Simulation summary

Formula & Case & Theory & Remark & Result \\
\hline
clean C54-TiSi$_{2}$(001) & surface Ti atom (bonded to 8 Si, and to C of the adsorbate; level with the adsorbate-free surface's top heavy atom) beside reacted SiMe3F (split into C3H9Si (on Si and Ti) and F (on Ti)), 0.64 nm⁻² coverage & RPBE ΔSCF on r²SCAN+rVV10 geometries & its lab check passed, but had no case like this; the thin slab distorts; the surface is metastable, as it has a lower form; other products may be lower & core-level Ti 2p3/2 binding-energy shift (relative to the substrate's own line) 0.51 eV \\
bare TiN(100) surface & surface Ti atom (bonded to 5 N, and to F of the adsorbate; 0.1 Å below the adsorbate-free surface's top heavy atom) beside intact adsorbed CF3, 0.86 nm⁻² coverage & r²SCAN ΔSCF on r²SCAN+rVV10 geometries & its lab check passed, but had no case like this & core-level Ti 2p3/2 binding-energy shift (relative to the substrate's own line) 0.25 eV; initial-state part of the Ti 2p3/2 shift (relative to the substrate's own line) 0.37 eV; final-state (screening) part of the Ti 2p3/2 shift (relative to the substrate's own line) -0.12 eV \\
fluorinated anatase TiO$_{2}$(101) slab with F densities of 5.2 nm⁻² (terminal) and 5.2 nm⁻² (bridging) & surface Ti atom (bonded to 5 O, and to O of the adsorbate; 2.6 Å below the adsorbate-free surface's top heavy atom) beside reacted MoO2Cl2 (turned into Cl2FMoO2 (with F from the slab, on F and Ti)), 0.86 nm⁻² coverage & r²SCAN ΔSCF on r²SCAN+rVV10 geometries & its lab check passed, but had no case like this; other products may be lower; less sure for a transition metal in a compound & core-level Ti 2p3/2 binding-energy shift (relative to the substrate's own line) 0.10 eV; initial-state part of the Ti 2p3/2 shift (relative to the substrate's own line) 0.05 eV; final-state (screening) part of the Ti 2p3/2 shift (relative to the substrate's own line) 0.05 eV \\
bare monoclinic ZrO2(-111) & Ti atom (in Cl3Ti; bonded to 3 Cl, and to 2 O of the surface) of the adsorbed product of the step TiCl3* → TiCl2* + Cl* (earlier: TiCl4 dissociates at its bond to Cl), coverage 0.75 per nm² & r²SCAN ΔSCF on r²SCAN+rVV10 geometries & not checked against measurements; the product may have lower forms; less sure, as electrons probably drifted into a level that the hole pulls down; less sure for a transition metal in a compound & core-level Ti 2p3/2 binding-energy shift (relative to Ti bonded to 4 Cl in gaseous TiCl4) -2.11 eV; final-state (screening) part of the Ti 2p3/2 shift (relative to Ti bonded to 4 Cl in gaseous TiCl4) -1.30 eV \\